[PBE0-D3(BJ)] gas-phase reaction YCp3(NCMe) → YCp3 + MeCN, NCMe: acetonitrile (remark: not checked against measurements): BDE_298 = 60.7 kJ/mol, reaction entropy ΔS_r (298 K, 1 bar) = 139 J/(mol K)
[r2SCAN-D4//ωB97X-D3(BJ)] gas-phase dissociative electron attachment e⁻ + Si(nPr)(OMe)3 → Si(OMe)3 + nPr⁻ (remark: not checked against measurements): thermodynamic threshold energy at 0 K = 3.83 eV
[transition-state theory on r2SCAN+rVV10] HfO2 glass, reaction Hf-O + H2 → Hf-H + H-O of one molecule with one Hf-O bond, at one 2.35 Å bond picked for a low transition state, with the attacked Hf bonded to 6 O, and the leaving O to 3 Hf at angles of 101° and 139° to the bond (remark: not checked against measurements; a learned potential made the glass; no tunnelling or back reaction): log10 of the pre-exponential factor in s⁻¹ at 25 °C, including the zero-point contribution = 13.9, log10 of the pre-exponential factor in s⁻¹ at 400 °C, including the zero-point contribution = 13.1, log10 of the pre-exponential factor in s⁻¹ at 900 °C, including the zero-point contribution = 12.8
[r2SCAN on r2SCAN+rVV10 geometries] amorphous SiO2 with one OH group to six Si (modelled as Si36O75H6), reaction Si-OH + H2 → Si-H + H2O of one molecule with one Si-OH bond, at one 1.61 Å bond picked as typical, with the attacked Si bonded to 4 O, and the leaving O to 1 H and 1 Si at an angle of 127° to the bond (remark: barely checked against measurements; the glass is a bond-switching model; probably about 0.2 eV too low, to judge by coupled cluster on molecules): TS energy (relative to the isolated molecule and bare glass) = 2.50 eV, E_act with respect to the molecule's most favorable state next to the bond = 2.53 eV
[r2SCAN-D4//ωB97X-D3(BJ)] the reactant complex of the gas-phase ligand exchange MoCp2Cl2 + AlH3 → MoHCp2Cl + AlH2Cl, singlet (remark: not checked against measurements): H_rel (298 K, separated reactants as zero) = -109.8 kJ/mol
[DD-r2SCAN] low quartz (O2Si), defect pair of a phosphorus atom occupying a silicon lattice site and a vacancy on the oxygen sublattice, net spin 0 μB at charge +1 and 1 μB at charge 0, in a metastable form at charge 0 (remark: one vibration describes it poorly; such values missed their lab check): Huang–Rhys factor for lattice relaxation after the charge-state change 0 → +1, evaluated in charge state +1 = 97, effective harmonic phonon energy of the q = +1 potential energy curve in the +1/0 configuration coordinate diagram = 22 meV, Huang–Rhys factor for lattice relaxation after the charge-state change +1 → 0, evaluated in charge state 0 = 100, effective harmonic phonon energy of the q = 0 potential energy curve in the +1/0 configuration coordinate diagram = 22 meV, full width at half maximum of the emission band at 0 K for hole capture at charge 0 = 0.64 eV
[HSE06-D3(BJ)//r2SCAN+rVV10] otherwise H-terminated Si(001)-(2×1) with rebonded SB steps, reaction Si2H6(g) → Si2H5* + H* (dissociative adsorption) at the two atoms of the upper terrace's last dimer (bare Si and bare Si), 4.73 nm² cell (remark: not checked against measurements; a bare dimer is flat rather than buckled in some state): adsorption energy before reaction (negative if bound) = -0.55 eV, product energy referenced to the separated reactants = -2.54 eV
[rev-vdW-DF2 with HSE06 band edges] CuAu-ordered Ga0.5Al0.5As (P-4m2, tetragonal), erbium atom occupying a gallium lattice site, an ordered alloy, with the pure elements as reservoirs (remark: the guest's 4f shell is frozen; not checked against measurements): E_form (E_F at midgap) = -0.23 eV, lowest-formation-energy charge state at midgap = 0.00 e
[PBE0-D3(BJ)//ωB97X-D3(BJ)] gas-phase EI fragmentation TeO2F + e⁻ → [TeO2]⁺ + F + 2e⁻ (remark: not checked against measurements): thermodynamic threshold energy at 0 K = 13.21 eV
[ωB97M-V/SMD//B3LYP-D4] oxidation of the Ge–Si bond in the SiGe cluster model Ge(SiH3)(OH)2-SiH3 by HO2⁻ in water, no further explicit waters, etchant at 1 mol/L, multistep oxidation (remark: this method missed its lab check; with so few waters the separated reactants lie too high, so the etchant seems too reactive): G(reactant complex) − G(separated reactants) at 25 °C = -0.6 kJ/mol, G_rel of the 1st TS (forming Si–O bond, 25 °C, zero at separated reactants) = 3.0 kJ/mol, relative Gibbs free energy of Int1 (bond unbroken, 25 °C, separated reactants = 0) = -40.0 kJ/mol, free-energy change at 25 °C from the separated reactants to the second intermediate (in which the bond is broken and the site left vacant) = -47.4 kJ/mol, Gibbs energy of the third transition state relative to the separated reactants (Ge-O forms and O-O breaks, 25 °C) = -10.5 kJ/mol, Gibbs energy ΔG of the post-reactive complex relative to the reactants at infinite separation (25 °C) = -484.3 kJ/mol
[harmonic transition-state theory on rev-vdW-DF2] step in which adsorbed CH2CHCCH2O and adsorbed O react to give adsorbed CHCHCCH2O and adsorbed OH on Ru(10-11) (remark: this method missed its lab check on barriers): log₁₀(k_1/s⁻¹), forward step, per site with θ = 1 for each adsorbed reactant, T = 200 °C = 1.1, log₁₀(k_1/s⁻¹), forward step, per site with θ = 1 for each adsorbed reactant, T = 300 °C = 3.3, log₁₀(k_1/s⁻¹), forward step, per site with θ = 1 for each adsorbed reactant, T = 400 °C = 4.8, log10 of the backward rate constant in site⁻¹ s⁻¹ at 300 °C and unit coverages = 5.9
[RPBE] Sn substituting for Ru at the Σ5 (310)[001] symmetric tilt grain boundary in RuAl with the CsCl structure, one solute atom per 0.84 nm² (remark: not checked against measurements): E_seg at the most stable segregation site, relative to a substitutional site in bulk RuAl (negative if bound) = -1.04 eV
[HSE06-D3(BJ)//r2SCAN+rVV10] uncovered (110) surface of TiO2 in the rutile structure, ligand transfer O* + Hacac → O-H* + acac*, which hands acac to a top Ti atom (originally bonded to 5 O), 1.15 nm² cell (remark: not checked against measurements; sensitive to the slab's thickness): adsorption energy before reaction (negative if bound) = -1.69 eV, energy of reaction, separated reactants to product = -2.32 eV
[a mean-field microkinetic model on RPBE//rev-vdW-DF2 (worse than guessing on published processes)] thermal atomic layer deposition of IrSi from (cyclopentadienyl)bis(ethylene)iridium and then SiH3N(CH3)2 on the silicon-terminated IrSi(011) surface (lattice parameters b < a < c), doses: 10 Pa for 2 s then 100 Pa for 10 s, with 5 s purges (remark: this model missed its lab check; growth from the precursor alone may be false; the model has no sink for the precursor's carbon, so any that stays limits growth; no growth of IrSi; that may be false, as this functional puts deposition too far uphill; not yet steady): net growth per cycle (GPC) of Ir at 100 °C = 0.00 atoms/nm², net growth per cycle (GPC) of Si at 100 °C = 0.00 atoms/nm²
[HSE06 on r2SCAN geometries] amorphous InGaO_x (In/Ga = 3/1), H atom (neighbours Ga at 1.58 Å (which has 3 O), In at 1.94 Å (5 O); nearest O at 2.50 and 2.75 Å) at an O vacancy holding one H (charge -1; as H on metal; the missing O was bonded to 1 In and 2 Ga; nearest metals Ga at 1.8 Å, In at 2.0 Å, Ga at 2.7 Å, Ga at 3.0 Å and Ga at 3.5 Å) (remark: such values missed their lab check, which had only other elements; a learned potential made the glass; it may ionize in a larger cell; metals trap two of the electrons, and in HSE06 such forms are almost never as stable as charge +1): ²H NMR quadrupolar coupling parameter C_Q = 0.096 MHz, EFG tensor asymmetry = 0.19
[HSE06+rVV10 on r2SCAN+rVV10 geometries] Na adatom on a free-standing 1H-MoSe2 monolayer containing a single top-layer Se vacancy (remark: the same calculation in r2SCAN+rVV10 missed its lab check): −ΔE_ads at the most stable site, relative to the free atom = 2.50 eV, energy at the top of the pass-through barrier, relative to the atom far from the sheet = 3.05 eV, energy at the most stable site relative to an adatom on the pristine sheet = -1.34 eV, ΔE_TS for passing through the sheet (ref. adatom on pristine sheet) = 4.21 eV